formula; symmetry; system; functional; calculated bandgap [eV]
Ga2Al3O8; C2/m; (100) surface, 13.5 Å film; HSEsol; 0.00
LaAl3O6; C2/c; -; DFT (r2SCAN); 4.67
K2Se5; C2/m; -; hybrid DFT (HSE06); 1.55
LaCrSe3(010) slab; Pnma; 3.9 Å slab; hybrid DFT (HSE06); 0.72